Compound  Space group  System  Functional  Remark  Result
Mg4HgSeTe4  Imm2  -  r2SCAN  -  electron band mass 0.22 m_e
orthorhombic YScN$_{2}$  Pmm2, orthorhombic  -  DD-r²SCANH  -  calculated largest gap near E$_{F}$ 1.072 eV; calculated energy separation between the highest filled and lowest empty states 1.072 eV
monoclinic K$_{2}$VBr$_{6}$  C2/m, monoclinic  -  HISS  -  magnetization M 0.11 μB/atom
Pd6Cu5Ge  -  (010) film, about 13 Å thick (on the ordered crystal's own axes), with Ni for the outermost Cu  HSE06  -  calculated band-gap energy 0.00 eV
tetragonal Pt$_{2}$CuGa  I4/mmm, tetragonal  (100) surface, 7.9 Å thick  MS-PBEl  -  electron work function 4.88 eV
cubic TiW$_{2}$Mn  F$\bar{4}$3m, cubic  -  PBEsol  -  C$_{44}$ 91.97 GPa; Hill-averaged Poisson ratio 0.317; polycrystalline longitudinal elastic wave velocity v$_{l}$ 5.407 km/s; aggregate shear-wave velocity V$_{S}$ 2.801 km/s; θ$_{D}$ from the mean sound velocity 385.1 K
orthorhombic perovskite yttrium indate  -  (100) surface, 11.6 Å thick  PBEsol  -  specific surface energy 1.27 J/m²
hexagonal Mg$_{2}$Sc$_{3}$Pt$_{3}$  P6$_{3}$/mcm, hexagonal  point defect Ir$_{Pt}$, substituted fraction x = 1/12  PET-OMat-S (machine-learned potential)  -  substitution energy 0.72 eV
rhombohedral Zr$_{5}$C$_{4}$  R$\bar{3}$m, rhombohedral  (10$\bar{1}$1) surface, 8.6 Å thick  r2SCAN  -  calculated band-gap energy 0.00 eV
tetragonal Al$_{2}$BP$_{2}$As  I$\bar{4}$m2, tetragonal  (100) surface, 5.5 Å thick  r2SCAN  -  specific surface energy 1.00 J/m²
SrPt5Sb  P-1  neutral Sb vacancy, 42-atom cell, from the pure elements  r2SCAN  -  E$_{form}$ 3.00 eV
Sb2SSeTe  C2/m  sheet, 1 layer  r²SCAN+D3(BJ)  -  ionisation energy 5.20 eV
tetragonal Ta$_{2}$Al  I4/mcm, tetragonal  (101) surface, 13.9 Å thick  PBEsol  -  specific surface energy 2.58 J/m²
tetragonal CoPt  I4$_{1}$/amd, tetragonal  (101) surface, 10.0 Å thick  HSE06  doubtful: the cells may be in different spin or electronic states, so their differences needn't come from the stated change  magnetization M 1.32 μB/atom
monoclinic AgCdGaTe$_{3}$  Cm, monoclinic  (010) surface, 4.4 Å thick  HSE06  -  calculated lowest direct bandgap 2.561 eV
trigonal Ti$_{6}$N  P$\bar{3}$1m, trigonal  point defect O$_{N}$, substituted fraction x = 1/4  r2SCAN  -  DOS within ~0.4 eV of E$_{F}$ 0.811 states/eV per atom
tetragonal SrAl$_{2}$Te$_{4}$  P4/nbm, tetragonal  -  BLYP  doubtful: it includes the strain energy of another functional's geometry  E$_{f}$ -0.96 eV atom⁻¹
La2C2O  C2/c  -  r2SCAN  -  calculated band-gap energy 0.00 eV
monoclinic Sr$_{3}$Tl$_{6}$AsP$_{5}$  Cm, monoclinic  -  r2SCAN  -  calculated band-gap energy 0.00 eV
MnCoGa  I4mm  (100) surface, 4.4 Å film  HSE12  doubtful  electron work function 3.72 eV
cubic V$_{3}$Ni  Pm$\bar{3}$n, cubic  point defect Ti$_{Ni}$, substituted fraction x = 1/8  PBEsol  -  substitution energy 1.00 eV
Co8Ge  I4/mmm  neutral H interstitial, 27-atom cell, Co-rich  BEEF-vdW  doubtful: it includes the strain energy of another functional's geometry  E$_{form}$ 0.33 eV
NiCuC$_{4}$N$_{4}$  -  sheet  r2SCAN  -  largest atomic spin magnetic moment 0.669 Bohr magnetons
orthorhombic Tl$_{2}$TiO$_{3}$  Pnma, orthorhombic  (100) surface, 18.9 Å thick  PBEsol  -  electron affinity χ 3.12 eV